Calculated properties

When the reaction AlHCl* → AlCl* + H* on Al-terminated D023-ZrAl3(110) is calculated with harmonic transition-state theory on r2SCAN+rVV10//rev-vdW-DF2 (remark: the same calculation in rev-vdW-DF2 missed its lab check on barriers), the decadic logarithm of the forward rate coefficient in s⁻¹ at 200 °C is 10.5, the decadic logarithm of the forward rate coefficient in s⁻¹ at 300 °C is 11.0, the decadic logarithm of the forward rate coefficient in s⁻¹ at 400 °C is 11.4 and the base-10 logarithm of the per-site reverse rate constant in s⁻¹ at 300 °C and unit coverages is 11.1.
When Ni at the Al position in sapphire (aluminum oxide) (charge 0, spin 1/2, about C1 symmetry, nucleus: O with 3 Al at 1.88 to 2.00 Å and 1 Ni at 1.89 Å, 1.89 Å from the atom with the most spin) is calculated with HSE06, the Np↑ − Np↓ in the atom's PAW sphere is -0.035 electrons.
When SiH2(GeH3)–OH + H2O (aqueous Si–O cleavage assisted by H3PO4, SiGe cluster model) (3 additional explicit H₂O, etchant at 1 mol L⁻¹, associative reaction path) is calculated with ωB97M-V/SMD//B3LYP-D4 (remark: this method missed its lab check; the change with temperature is unreliable), the Gibbs free energy of activation ΔG‡ at 80 °C for the greatest climb from the reactants or any previously reached minimum is 69.1 kJ mol⁻¹, the log10(k_Eyring/s⁻¹) per bond at 80 °C with 1 mol/L etchant is 2.6, the Gibbs free energy of activation ΔG‡ at 160 °C for the greatest climb from the reactants or any previously reached minimum is 83.6 kJ mol⁻¹ and the log10(k_Eyring/s⁻¹) per bond at 160 °C with 1 mol/L etchant is 2.9.
When an O atom (bonded to 4 In; 2.69 Å from the defect) at an O vacancy holding one H (charge -1; as H on metal; the missing O was bonded to 4 In; nearest metals In at 2.0 Å, In at 2.4 Å, Zn at 2.6 Å, In at 2.8 Å and In at 2.8 Å) in In-Ga-Zn oxide (amorphous, 10:1:1 metal atomic ratio) is calculated with HSE06 on r2SCAN geometries (remark: such values missed their lab check; a learned potential made the glass; it may ionize in a larger cell; metals trap two of the electrons, and in HSE06 such forms are almost never as stable as charge +1; includes a lasting rearrangement of the glass; the sign means little, as η is near 1), the ¹⁷O QCC (C_Q) is -2.08 MHz.
We ran B3LYP-D4/C-PCM on the second transition state in the aqueous oxidation of the Si-Si bond of Si(OH)-Si at a corner of a ten-atom cage cut from silicon and capped with H, as on a (111) face (a cluster model of silicon) by H2SO5 (3 further explicit waters, etchant at 1 mol/L, its parts already together, multistep oxidation; at this point: Si-O forms, Si-Si breaks, O-O breaks and 2 H transfers) and found that its distance between the central Si and the leaving Si is 2.419 Å and its imaginary frequency magnitude is 417 1/cm.
When B/Mo(100) (single adatom) is calculated with RPBE (remark: not checked against measurements), the Ead, free-atom reference (negative for exothermic adsorption) is -7.173 eV.
When the reaction Si-O + H2 → Si-H + H-O of one molecule with one Si-O bond in low-density SiO2 glass (for one 1.64 Å Si–O bond selected for low product energy, attacked Si coordinated by 4 O, leaving O by 2 Si, Si–O–Si angle 134°) is calculated with rev-vdW-DF2 on r2SCAN+rVV10 geometries (remark: barely checked against measurements; the glass is a bond-switching model; probably about 0.2 eV too low, to judge by coupled cluster on molecules), the ΔE‡ (relative to the separated gas molecule and glass) is 2.33 eV and the Ea (from the molecule's lowest state next to the bond) is 2.42 eV.
We ran r2SCAN+rVV10 on a parallel bilayer of boron phosphide sliding from Ab Bc to Ab Ca stacking (bottom-up stacking notation, uppercase anions) (remark: not checked against measurements) and found that its Δ(V_vac,top − V_vac,bottom) is -271.3 mV, its out-of-plane 2D switchable polarisation (magnitude of ΔPz/2) is 1.201 pC/m, its energy per unit area required to separate the layers is 16.21 meV Å⁻², its interlayer slip barrier is 8.21 meV per unit cell, its areal sliding energy barrier is 0.926 meV Å⁻² and its interlayer shear strength is 250 MPa.
We ran transition-state theory with Eckart tunneling on r2SCAN-D4//ωB97X-D3(BJ) on the gas-phase oxidative addition Ru(acac)2(CO) + N2H4 → Ru(acac)2(NH2)2(CO) (acac: acetylacetonate) (remark: the same calculation in ωB97M-V missed its lab check on rates; spin-contaminated; may be far slower at low pressure; the pair may be trapped as a complex) and found that its base-10 logarithm of the limiting high-pressure rate constant k∞ in cm³ molecule⁻¹ s⁻¹ at 100 °C is -23.9, its base-10 logarithm of the limiting high-pressure rate constant k∞ in cm³ molecule⁻¹ s⁻¹ at 200 °C is -21.8, its base-10 logarithm of the limiting high-pressure rate constant k∞ in cm³ molecule⁻¹ s⁻¹ at 300 °C is -20.5 and its base-10 logarithm of the limiting high-pressure rate constant k∞ in cm³ molecule⁻¹ s⁻¹ at 400 °C is -19.5.
When the gas-phase dissociative ionization e⁻ + SiMe2(OtBu) → SiMe(OtBu)⁺ + CH3 + 2 e⁻ is calculated with CCSD(T)//ωB97X-D3(BJ) (remark: not checked against measurements), the thermochemical threshold at 0 K is 9.83 eV.
When K-for-Zr substitution in amorphous ZrB2 (averaged over sites) is calculated with r2SCAN (remark: not checked against measurements; a learned potential made the glass; only 2 sites gave a value; sites were chosen for an easy hop of the host's atom), the vacancy-mediated migration barrier into an adjacent Zr vacancy is 0.35 eV and the Ea(vacancy hop) − Ea(Zr self-hop), from barrier difference minus vacancy binding is -1.73 eV.
When the etch step (*Ge)2(*GeH)Si(OH) + HF(g) + H2O(g) → (*Ge)(*GeH)SiF(OH) + *GeH + H2O(g) (HF breaking the Si-Ge back bond, with H2O as the proton's relay) on Si0.5Ge0.5(100) surface with OH on the Si atom and H on the Ge atom of every dimer, on alternating sides of the dimer row (1.22 nm² slab cell, reaction at the Si with starting bonds of 1.66 Å to O and 2.39, 2.39 and 2.46 Å to Ge, of which the 2.39 Å one is cleaved) is calculated with rev-vdW-DF2//r2SCAN+rVV10 (remark: r2SCAN+rVV10 missed its lab check on barriers; a lower path may exist; one random arrangement of the alloy), the E_act (adsorbed reactants → TS) is 1.50 eV, the ΔETS vs. isolated reactants is 0.29 eV and the Ea,rev (from adsorbed products) is 1.40 eV.